{"formula": "monoclinic Ga₂O₃", "case": "(C_O–Zr_Ga) defect complex, ground-state structure at each charge state q", "xc": "DD-r²SCAN", "remark": "not checked against measurements", "relaxation volume (charge -1, Fermi level at the valence band top) [Å³]": 17.7, "relaxation volume (charge -1, Fermi level at the conduction band bottom) [Å³]": 10.5, "slope of the formation energy with tensile biaxial strain in the (001) plane (charge -1, Fermi level at the valence band top) [meV/%]": -334, "slope of the formation energy with tensile strain under uniaxial stress along [100] (charge -1, Fermi level at the valence band top) [meV/%]": -85}
{"formula": "amorphous In-Zn oxide (In:Zn = 5:1)", "case": "In atom (bonded to 5 O; 2.61 Å from the defect) at interstitial H (charge +1; as a hydroxyl; nearest metals In at 2.6 Å, In at 2.6 Å, In at 2.6 Å, In at 2.8 Å and In at 3.4 Å)", "xc": "r2SCAN", "remark": "not checked against measurements; a learned potential made the glass; without the cell's charged background, about 0.2 eV higher per unit of positive charge; with the core hole its sign may differ", "initial-state In 1s binding-energy shift (relative to its element's mean in the defect-free film) [eV]": -0.03, "initial-state In 1s binding-energy shift (relative to the same atom without the defect) [eV]": 0.28}
{"formula": "AlH(CH₃)₂* → AlH(CH₃)* + CH₃* on the (110) face of CoAl, Al/Co-terminated, with 6.6 CH₃ nm⁻² preadsorbed", "case": "slab cell with a surface area of 0.91 nm²", "xc": "rev-vdW-DF2", "remark": "this method puts whole depositions too far uphill; the layer rearranges into a higher form than its reference, and a lower one may exist", "reaction energy (each species adsorbed separately) [eV]": 0.17}
{"formula": "a-GaZnO (Ga:Zn = 2:1)", "case": "Zn atom (bonded to 5 O; 3.12 Å from the defect) at interstitial H (charge -1; as a hydroxyl; nearest metals Ga at 2.4 Å, Zn at 2.7 Å, Ga at 2.7 Å, Ga at 3.0 Å and Zn at 3.1 Å)", "xc": "HSE06 on r²SCAN geometries", "remark": "such values missed their lab check; a learned potential made the glass; metals trap two of the electrons", "quadrupole coupling C_Q of ⁶⁷Zn [MHz]": 15.5}
{"formula": "gaseous Co(CF3)(CO)3⁻", "case": "doublet, anion of: tricarbonyl(trifluoromethyl)cobalt", "xc": "ωB97X-D3(BJ)", "shortest Co-C distance (center to ligand) [Å]": 1.782, "longest Co-C distance (center to ligand) [Å]": 2.027, "smallest C-Co-C angle [degrees]": 101, "largest C-Co-C angle [degrees]": 135}
{"formula": "product complex of the gas-phase protolysis MoH2(EtCp)2 + N2H4 → MoH2(NH2NH)(EtCp) + EtCpH", "case": "singlet; EtCpH: 1-ethylcyclopentadiene", "xc": "PW6B95-D3(BJ)//ωB97X-D3(BJ)", "remark": "not checked against measurements", "enthalpy at 298 K relative to the separated reactants [kJ/mol]": 94.0}
{"formula": "near-interface Si dangling bond with three O back-bonds at SiO₂/Si(110)", "case": "4.3 Å into the amorphous SiO2 from interface 2, total charge 0, reaction: Si• + H2O → Si-OH + H", "xc": "HSE06", "remark": "one path at one site in one model; an end point may not be fully relaxed; more than one step, with one saddle converged; the path dips below its start; not checked against measurements", "forward barrier [eV]": 0.24}
{"formula": "In-Ga-Zn oxide (amorphous, 1:4:1 metal atomic ratio)", "case": "In atom (bonded to 5 O and 1 H; to 6 O without the defect; 2.02 Å from the defect) at an O vacancy holding one H (charge -1; as H on metal; the missing O was bonded to 1 In, 1 Ga and 1 Zn; nearest metals Ga at 1.7 Å, In at 2.0 Å, Zn at 2.2 Å, Ga at 3.2 Å and Ga at 3.7 Å)", "xc": "r2SCAN", "remark": "such values missed their lab check, which had only other elements; a learned potential made the glass; metals trap two of the electrons, and in HSE06 such forms are almost never as stable as charge +1", "quadrupole coupling C_Q of ¹¹⁵In [MHz]": -185, "field-gradient asymmetry η": 0.36}
{"formula": "clean germanium (001) surface with a 2×1 reconstruction", "case": "reaction SnCl2(g) → SnCl2* (addition to dangling bonds; the Sn atom bridges the two sites) at neighbouring atoms of two dimers in one row (bare Ge and bare Ge), in-plane supercell area 2.56 nm²", "xc": "RPBE//r²SCAN+rVV10", "remark": "r2SCAN+rVV10 missed its lab check on barriers; a barrierless path may exist; a lower path may exist; other bonds change too; the saddle may be that of another motion", "reverse barrier [eV]": 0.24}
{"formula": "In-Ga-Zn oxide (amorphous, 3:2:1 metal atomic ratio)", "case": "O atom (bonded to 3 In and 1 Ga at 1.87 to 2.32 Å), quenched, defect-free, sample ID 7", "xc": "r2SCAN", "remark": "such values missed their lab check; a learned potential made the glass", "quadrupole coupling C_Q of ¹⁷O [MHz]": 4.35, "field-gradient asymmetry η": 0.57}
{"formula": "a shorted capacitor of polar (Pca21) HfO2 (111) between Ru(0001) electrodes", "case": "6 cation planes thick, hcp Ru strained to fit the film, abrupt single-domain model, polarization counted from cubic fluorite, polarized from bottom to top, with one O vacancy just under cation plane 6 from the bottom (by its place in the cubic fluorite), on a site that is threefold in the bulk, one per 45 Å², neutral cell", "xc": "PBEsol with a finer k-mesh on r²SCAN+rVV10 geometries", "remark": "not checked against measurements", "vacancy formation energy (relative to O2 at 0 K, uncorrected) [eV]": 4.80}
{"formula": "hydroxylated wurtzite ZnO(0001), with 5.6 bridging OH per nm²", "case": "reaction OH* + MeOH → OMe* + H2O (surface group's replacement), 1.08 nm² cell", "xc": "r²SCAN+rVV10", "remark": "the polar slab has an unscreened field; the saddle may be that of another motion", "zero-point correction to the activation barrier (from the adsorbed state) [eV]": -0.03, "zero-point correction to the transition-state energy (relative to the separated reactants) [eV]": -0.03}